Ti3Co2Zn3 (P-62m); DFT-r2SCAN; average Bader charge of Ti: 1.30 e; average Bader charge of Co: -1.29 e; average Bader charge of Zn: -0.44 e
BiGaTi2S6 (P21/m); DFT-r2SCAN; 6s orbital population per Bi atom (occupied states): 1.9; EF-referenced center of mass of the occupied Bi 6s partial DOS: -11.49 eV; 6p orbital population per Bi atom (occupied states): 2.2; 4s orbital population per Ga atom (occupied states): 1.0; EF-referenced center of mass of the occupied Ga 4s partial DOS: -8.88 eV; 4p orbital population per Ga atom (occupied states): 1.7
triclinic C₁₂H₉ClN₂O₂Ru (P1̄, no. 2); r²SCAN+rVV10; ΔHf: -0.2 eV atom⁻¹
monoclinic C₁₃H₁₃N₃OS (P2₁, no. 4); r²SCAN+rVV10; electron effective mass along [101]: 2.7 m0; electron effective mass along b: 3.3 m0; electron effective mass at 18° from [101̄]: 4.0 m0
rhombohedral Ta₇Mn₆ (R3̄m, no. 166); DFT-r2SCAN; maximum integrated spin magnetization within an atomic sphere: 2.55 μ_B; energy difference E_non-AM − EAM between the most stable non-altermagnetic and altermagnetic orders: -58 meV per magnetic atom
C17H17NO (P21); r²SCAN+rVV10; average Bader charge of C: 0.08 e; average Bader charge of H: 0.07 e; average Bader charge of O: -1.28 e; average Bader charge of N: -1.30 e
YPd2Au4 (I4/mmm); DFT-r2SCAN; 4d orbital population per Y atom (occupied states): 2.0; EF-referenced center of mass of the occupied Y 4d partial DOS: -3.50 eV; 4d orbital population per Pd atom (occupied states): 9.4; EF-referenced center of mass of the occupied Pd 4d partial DOS: -2.56 eV; 5d orbital population per Au atom (occupied states): 9.7; EF-referenced center of mass of the occupied Au 5d partial DOS: -4.79 eV
monoclinic K₂Re₃S₆ (C2/c, no. 15); r²SCAN shifted to the HSE06 gap; calculated absorption onset relative to the band gap: 0.22 eV; direct absorption edge (α = 10 μm⁻¹): 2.81 eV; coefficient of direct absorption for 589 nm light: 0.00 per μm; ideal solar cell efficiency for a 0.5 μm thick absorber with direct absorption only: 12.7 %